Compound & Symmetry & Case & Method & Result \\
\hline
orthorhombic Cs2ZnO2 & No. 61 & temperature: 300 & Boltzmann equation in PET-MAD, on a structure that the potential relaxed and DFT didn't & average phonon linewidth-to-frequency ratio at 300 K from the Boltzmann transport equation with a machine-learned interatomic potential 11.53 % \\
orthorhombic Ag2BaSnTe4 & No. 23 & temperature: 300 & Boltzmann equation in PET-MAD, on a structure that the potential relaxed and DFT didn't & average phonon linewidth-to-frequency ratio at 300 K from the Boltzmann transport equation with a machine-learned interatomic potential 23.66 % \\
orthorhombic Cs2WO3S & No. 62 & temperature: 300 & Boltzmann equation in PET-MAD, on a structure that the potential relaxed and DFT didn't & average phonon linewidth-to-frequency ratio at 300 K from the Boltzmann transport equation with a machine-learned interatomic potential 23.91 % \\
Ag6As4S9 & P21 & temperature: 300 & Boltzmann equation in PET-MAD, on a structure that the potential relaxed and DFT didn't & average phonon linewidth-to-frequency ratio at 300 K from the Boltzmann transport equation with a machine-learned interatomic potential 19.24 % \\
monoclinic CsKHgGeTe4 & No. 15 & temperature: 300 & Boltzmann equation in PET-MAD, on a structure that the potential relaxed and DFT didn't & average phonon linewidth-to-frequency ratio at 300 K from the Boltzmann transport equation with a machine-learned interatomic potential 8.20 % \\
rhombohedral NiPtO3 & No. 148 & temperature: 300 & Boltzmann equation in PET-OMat, on a structure that the potential relaxed and DFT didn't & average phonon linewidth-to-frequency ratio at 300 K from the Boltzmann transport equation with a machine-learned interatomic potential 0.89 %; relative coherence contribution to the lattice thermal conductivity at 300 K (BTE, machine-learned potential) 0.88 %; relative contribution of four-phonon processes to the scattering of heat-carrying modes at 300 K, from the Boltzmann transport equation with a machine-learned potential 5.7 %; phonon mean free path at 50% cumulative lattice thermal conductivity at 300 K (BTE, machine-learning potential) 99.4 nm \\